r2SCAN run on TaN in P-62m, K migration by the vacancy mechanism, on Ta's site, paired with a vacancy of Ta (remark: not checked against measurements; may not be converged with the cell's size) finished: solute–vacancy binding enthalpy at 0 K (positive when the pair is bound) = 1.12 eV
HSE06 (partly with r²SCAN force constants) + T-matrix and Boltzmann transport run on bixbyite indium sesquioxide, Ca substitutional on In (CaIn), In(C2) site, q = +1, without phonon-carrier scattering, n_def = 1e20 cm⁻³ (remark: the same calculation in r2SCAN missed its lab check on dopants that give free carriers) finished: κL (300 K, defect mass perturbation only) = 12.4 W/m·K
rev-vdW-DF2 run on H transfer from adsorbed CH₂NH₂ to the Ni/Si-terminated NiSi(010) surface (unit cell with b < a < c) to give CH₂NH* and H* (remark: not checked against measurements) finished: energy of reaction with all species adsorbed separately = -0.18 eV
rev-vdW-DF2 run on reaction CH2C(C)CH* → CH2CC* + CH* on Al-terminated RuAl(100) precovered with 1.9 tmm per nm², 1.07 nm² cell, tmm: trimethylenemethane (remark: this method missed its lab check on clean surfaces' barriers; the barrier may be far too high, as the path may not begin at the reactant's lowest pose) finished: transition-state energy relative to that on the clean surface, both referenced to the gas phase = 0.03 eV
ωB97M-V//ωB97X-D3(BJ) run on gas-phase DEA of AsCl₂(hmds) with loss of a neutral bis(trimethylsilyl)aminyl radical to give AsCl₂⁻, hmds: bis(trimethylsilyl)amido (remark: not checked against measurements; a ground state's spin is unsure) finished: thermochemical threshold at 0 K = 1.44 eV
HSE06 (partly with r²SCAN force constants) + T-matrix run on 4H-carborundum, Al substitutional on C (AlC), hexagonal C position in the 4H lattice, charge q = +1, 2 unpaired e⁻ (remark: not checked against measurements; the defect's scattering is probably a little low; a charged defect's resonance can depend on the cell's size; leaves out scattering by the defect's spin or reorientation; from a small supercell, whose images affect the defect strongly) finished: lowest resonant phonon-scattering frequency, sharp or broad, from the scattering phase shifts = 4.7 THz
RPBE//r²SCAN+rVV10 run on Co bulk in P63/mmc, etch reaction Co(s) + 2 HCOOH(g) → Co(HCOO)2(g) + H2(g) (remark: only r2SCAN+rVV10 has a lab check's verdict; its electronic state is in doubt) finished: overall reaction energy, normalized per atom removed = 1.63 eV
r²SCAN+rVV10 run on β-Si₃N₄(0001) with F and NH coverages of 6.0 and 6.0 nm⁻², etch step (*N)2SiF2 + H2O(g) → (*N)SiF2(OH) + *NH (H2O breaking the Si-N back bond; once the site has reacted with 1 HF; the site also has a dative bond to *NH2), cell area 1.50 nm² (remark: other bonds change too) finished: dipole change Δμ per cell along the outward surface normal (adsorbed-product state minus starting surface) = -0.11 e Å
PBEsol run on nickel monoaluminide (NiAl) in Pm3̄m, no. 221, randomly placed Ru atoms on Ni sites, Ni-site fraction 24%, overall site fraction 11.8/100 finished: minimum Ru–Ru nearest-neighbor distance = 2.92 Å, d_min(Ru–Ni) = 2.81 Å, d_min(Ru–Al) = 2.47 Å, minimum Ni–Ni nearest-neighbor distance = 2.80 Å, d_min(Ni–Al) = 2.43 Å, minimum Al–Al nearest-neighbor distance = 2.78 Å
r²SCAN+rVV10 run on amorphous InGaZnO4, reaction In-O + HBr → In-Br + H-O of one molecule with one In-O bond, at one 2.19 Å bond picked as typical, with the attacked In bonded to 6 O, and the leaving O to 4 In at angles of 108°, 112° and 139° to the bond (remark: a learned potential made the glass; other bonds change too; the molecule falls apart with no barrier; the attacked bond doesn't fully break) finished: ZPE correction to the reaction energy (from the gas-phase molecule and pristine glass) = 0.17 eV
r²SCAN-D4//ωB97X-D3(BJ) run on protolytic ligand substitution of Al(CH₃)₂Cl(g) with CH₃C(O)OH(g) that produces Al(CH₃C(O)O)(CH₃)Cl(g) and releases CH₄(g) (remark: the same calculation in ωB97M-V missed its lab check on activation energies) finished: activation enthalpy ΔH‡ at 298 K for the singlet pathway from isolated reactants = -103.6 kJ mol⁻¹
LC-ωPBE-D3(BJ)/SMD//B3LYP-D4 run on Si–O bond cleavage in Si(OSiH₃)₃-OSiH₃ (SiO₂ cluster model) by two HF molecules in aqueous solution, 3 additional explicit water molecules, 1 M preassociated etchant, associative pathway (remark: this method missed its lab check; in ωB97M-V/SMD it lies below a neighboring minimum, so is no barrier from that side) finished: relative free energy of the second transition structure (H transfer) at 25 °C, with the sum of the isolated reactants set to zero = 55.8 kJ mol⁻¹
PBEsol on r²SCAN geometries run on pentatitanium trisilicide (Ti₅Si₃) in P6₃/mcm, no. 193, vacancy-mediated Ca diffusion, on the Ti sublattice, in a pair with one Ti vacancy (remark: not checked against measurements) finished: solute–vacancy binding enthalpy at 0 K (positive when the pair is bound) = 0.12 eV
r²SCAN+rVV10//rev-vdW-DF2 run on chd adsorbed on Mo(110) precovered with 2.3 acac per nm², 1.75 nm² cell, acac: acetylacetonate, chd: 1,3-cyclohexadiene (remark: the same calculation in rev-vdW-DF2 missed its lab check on clean surfaces; the layer has a lower arrangement that the search missed; the clean surface's cell may differ in width) finished: adsorption energy penalty vs. the clean surface (positive = weaker binding) = 1.09 eV
DD-PBE0 on HSE06 geometries run on beta-Ga2O3 in C2/m, Se on O's site, charge +1, spin 1/2, on the O site with 3 Ga at a mean 1.91 Å, about C1 symmetry, nucleus: Ga with 4 O at 1.82 to 1.88 Å, 2.99 Å from the atom with the most spin (remark: this charge is never the stable one) finished: ⁶⁹Ga quadrupolar coupling constant CQ = 16.6 MHz, Voronoi spin population of the atom = -0.002 electrons
HSE06 on r²SCAN geometries run on amorphous 2:1:3 indium-gallium-zinc oxide, O atom (bonded to 2 Ga and 1 Zn; 1.84 Å from the defect) at an O vacancy (charge +2; the missing O was bonded to 1 Ga and 3 Zn; nearest metals Zn at 2.2 Å, Ga at 2.2 Å, Zn at 2.2 Å, Zn at 2.6 Å and Ga at 3.2 Å) (remark: such values missed their lab check; a learned potential made the glass; includes a lasting rearrangement of the glass) finished: ¹⁷O QCC (C_Q) = 4.65 MHz